Computed values

| formula | case | method | remark | result |
|---|---|---|---|---|
| the gas-phase ion-pair formation e⁻ + BiMe3 → BiMe2⁺ + CH3⁻ + e⁻ | - | PBE0-D3(BJ)//ωB97X-D3(BJ) | not checked against measurements | thermodynamic energy threshold E_thr at 0 K 9.38 eV |
| gaseous WOCl | name: chlorooxotungsten | ωB97M-V without VV10//ωB97X-D3(BJ) | - | magnitude of the dipole moment 1.59 D |
| gaseous NiOF | name: fluorooxonickel | B2GP-PLYP-D3(BJ)//ωB97X-D3(BJ) | not checked against measurements; the double hybrid and the other functionals disagree; a ground state's spin is unsure | adiabatic IP 12.24 eV |
| the gas-phase reaction La(tBu)3 → LaH(tBu)2 + Me2C=CH2 | - | PBE0-D3(BJ) | not checked against measurements; the saddle lies below the separated products | enthalpy of activation at 298 K (one step) 54.3 kJ/mol; activation entropy ΔS‡ at T = 298 K and p = 1 bar for a single step -11 J/(mol K) |
| YAG (YAG) | carbon-for-aluminum substitution, on the 24d site with 4 O neighbours at a mean 1.77 Å | DD-RSH-CAM | a further charge may be stable; this method missed its lab check | highest stable charge q 1 e; minimum stable charge state -1 e |
| pristine p(2×2)-reconstructed Si(100) with buckled dimers | Cl atom (bonded to Si of the surface; one of 2 alike) of reacted HfCl4 (split into Cl2Hf (on Si) and 2 × Cl (on Si)), coverage 0.85 per nm² | PBEsol ΔSCF on r2SCAN+rVV10 geometries | its lab check passed, but had no case like this; other products may be lower | chlorine 2p3/2 ionisation energy referred to the adsorbate-free surface's vacuum level after calibration against a single measured line 203.86 eV |
| the gas-phase dissociation ScI2(OH)⁻ → ScI(OH)⁻ + I | - | ωB97M-V//ωB97X-D3(BJ) | not checked against measurements | E_diss at 0 K 4.13 eV |
| non-crystalline Al₂O₃ bearing 7.2 fluorine atoms per nm² | etch step *AlF2 + *O + HF(g) + H2O(g) → *AlF2-F + *O-H + H2O(g) (HF splitting its H-F bond over AlF2 and O, with H2O as the proton's relay), at a site with one Al that starts bonded to F at 1.65, F at 1.72, O at 1.79 and O at 1.82 Å, 1.11 nm² cell | rev-vdW-DF2//r2SCAN+rVV10 | not checked against measurements; a higher saddle may lie on the way; one patch of a glass that a learned potential made; one site of one small amorphous model; other bonds change too; the barrier may be largely the molecule's release from another site; the saddle covers only a later part of the step; the saddle covers only part of the step; the surface is metastable, as it has a lower form | ΔE‡_rev (from an intermediate) 0.44 eV |